Computed values

Within r2SCAN meta-GGA, TiAu6Sn [C2/m] is found to have an average nearest-neighbor distance at the 12-coordinate Sn site of 3.000 Å.